Simulation summary

With PET-MAD-S 1.6 (machine-learned potential), we obtain for rhombohedral Zn₂SeTe (#166) an average volume per atom of 21.1 Å^3/atom.